Calculated properties

Task: estimate the r2SCAN+rVV10 result for YAuSnTe3 [Pnma].
Answer: per-atom electron population of the occupied Y(4d) states 2.0, per-atom electron population of the occupied Au(5d) states 9.7, centre of gravity of the occupied Au 5d states with respect to the top of the valence band -4.42 eV, per-atom electron population of the occupied Sn(5s) states 1.9, centre of gravity of the occupied Sn 5s states with respect to the top of the valence band -6.38 eV and per-atom electron population of the occupied Sn(5p) states 1.8

Q: What does r²SCAN give for CuRuTi4 [P4/mmm, #123]?
A: The bulk modulus B0 is 150 GPa.